Simulation summary

According to DD-RSH-CAM, Y substituting for Zr in ZrS3 (space group P21/m) (1 in 8) (remark: doubtful: the k-mesh, or the interpolation on it, may be too coarse) has a calculated gap between filled and empty levels of 0.320 eV.
At the hybrid DFT (HSE06) level, Fe(Ga) (next to 1 In, 1 S and 2 Se) in a sheet of Ga₃InSSe₃ (1 out of 12) shows a calculated gap between filled and empty levels of 1.401 eV, a net spin moment of the cell of 3 μB and a largest spin moment on one atom of 3.351 μB.
According to vdW-DF3-opt2, Hg(In) (site 4 of 5) in GaIn₇P₆Sb₂ (space group Cm, monoclinic) (1 out of 14) has a calculated gap between filled and empty levels of 0.000 eV.
At the vdW-DF-C09 level, Nᵢ[0] in indium gallium zinc oxide InGaZnO₄ (space group R3m, rhombohedral) (supercell of 28 atoms) shows a calculated gap between filled and empty levels of 0.000 eV.
At the DFT (PBEsol) level, In(As)[0] in zinc blende AsIn (supercell of 32 atoms) shows a calculated gap between filled and empty levels of 0.000 eV.
At the DFT (r2SCAN) level, AlAs₇Ga₇Sb (space group R3m, rhombohedral) shows a calculated gap between filled and empty levels of 0.132 eV.
According to DFT (r2SCAN), a neutral O vacancy (site 4 of 4) in CdSn3O4 (space group P21/m) (32-atom cell) has a calculated gap between filled and empty levels of 0.060 eV.
According to vdW-DF2, the copper indium telluride CuInTe₂ (space group Pmn2₁, orthorhombic) has a calculated gap between filled and empty levels of 0.000 eV.
According to rev-vdW-DF2, As(Sb) (next to 3 Ga and 1 In) in Ga₃InPSb₃ (space group Amm2, orthorhombic) (1 out of 12) has a calculated gap between filled and empty levels of 0.000 eV.
At the DFT-LDA level, a neutral P-on-Si antisite in AlSiP3 (space group Pnma) (40-atom cell) shows a calculated gap between filled and empty levels of 0.000 eV.
At the SOGGA level, Cr substituting for In in InN (space group F-43m) (1 in 16) (remark: doubtful: the moment doesn't fit the electron count, so bands are partly filled on this k-mesh) shows a calculated gap between filled and empty levels of 0.000 eV.
According to OFR2, In substituting for Bi (site 4 of 4) in Bi8Te3 (space group C2/m) (1 in 24) has a calculated gap between filled and empty levels of 0.000 eV.
According to DFT (PBEsol), Cu2ZnSnS4 (space group P-42c) has a calculated gap between filled and empty levels of 0.093 eV.
At the rVV10 level, Se₁₅SiW₈ (space group P3m1, trigonal) shows a calculated gap between filled and empty levels of 0.192 eV.
According to DD-PBE0, P(O) (next to 1 Ti and 3 Zn) in ordered inverse spinel O₄TiZn₂ (1 out of 16) has a calculated gap between filled and empty levels of 0.000 eV.
According to optB86b-vdW, Al(Ti) in titanium tin sulfide TiSnS₄ (space group P-3m1, trigonal) (dopant: Al, 12.5%) has a calculated gap between filled and empty levels of 0.000 eV.
According to DFT (PBEsol), Ge(As) (3-fold site) in barium strontium indium arsenide Ba₂SrIn₂As₄ (space group P-1, triclinic) (1 out of 16) has a calculated gap between filled and empty levels of 0.000 eV.
According to SG4, a neutral Se-on-Hg antisite (site 3 of 3) in CdHg6ZnSe8 (space group P-42m) (32-atom cell) has a calculated gap between filled and empty levels of 0.000 eV.
At the DFT (PBEsol) level, Al(Hg) (site 2 of 4) in beryllium mercury telluride BeHg₂Te₃ (space group P1, triclinic) (1 out of 8) shows a calculated gap between filled and empty levels of 0.000 eV.
At the hybrid DFT (HSE06) level, Si(Ge) (site 2 of 2) in potassium sodium aluminum germanide KNaAl₂Ge₂ (space group P4mm, tetragonal) (dopant: Si, 6.25%) shows a calculated gap between filled and empty levels of 0.198 eV.
According to DFT (PBEsol), Mn(Sc) in scandium carbide Sc₄C₃ (space group I-43d, cubic) (1 out of 16) has a calculated gap between filled and empty levels of 0.000 eV.
At the hybrid DFT (HSE06) level, Sb(Sn) in magnesium thallium tin telluride MgTl₂SnTe₄ (space group I-42m, tetragonal) (1 out of 4) (remark: doubtful) shows a calculated gap between filled and empty levels of 0.189 eV.
According to DD-r2SCANH, V(Hg)[0] in magnesium mercury sulfide MgHgS₂ (space group I-42d, tetragonal) (supercell of 40 atoms) has a calculated gap between filled and empty levels of 0.000 eV, a net spin moment of the cell of 2 μB and a largest spin moment on one atom of 0.301 μB.
At the SCAN+rVV10 level, S substituting for As in In2Ga4As3Sb3 (space group P31m) (1 in 9) shows a calculated gap between filled and empty levels of 0.000 eV.
According to DFT-LDA, V(As)[0] (site 4 of 5) in Al₂As₅Ga₅Sb₂ (space group Cm, monoclinic) (supercell of 42 atoms) has a calculated gap between filled and empty levels of 0.000 eV.
According to DFT (PBEsol), Fe(Si) in high-pressure clinoenstatite (MgO₃Si) (dopant: Fe, 25%) has a calculated gap between filled and empty levels of 0.627 eV.
According to DFT-LDA, the indium gallium antimonide In₅Ga₂Sb₇ (space group I-4m2, tetragonal) has a calculated gap between filled and empty levels of 0.000 eV.
At the DFT (PBEsol) level, Sn(S)[0] (site 1 of 2) in CdCu₂S₃SeSn (space group Cm, monoclinic) (supercell of 32 atoms) shows a calculated gap between filled and empty levels of 0.000 eV.
According to DFT-LDA, P(O) in lithium niobate-type GeO₃Zn (1 out of 24) has a calculated gap between filled and empty levels of 0.380 eV.
According to DD-RSH-CAM, V(Bi)[0] in bismuth gallium oxide BiGaO₃ (space group P-1, triclinic) (supercell of 30 atoms) has a calculated gap between filled and empty levels of 4.127 eV, a net spin moment of the cell of 3 μB and a largest spin moment on one atom of 0.874 μB.
According to DFT (r2SCAN), Se(Cl) in ClH₂Y (space group P6/mmm, hexagonal) (dopant: Se, 25%) has a calculated gap between filled and empty levels of 0.000 eV.
According to r2SCAN+rVV10, Pb(Al) in tantalum aluminum carbide Ta₃Al₂C (space group P4₁32, cubic) (1 out of 8) has a calculated gap between filled and empty levels of 0.000 eV.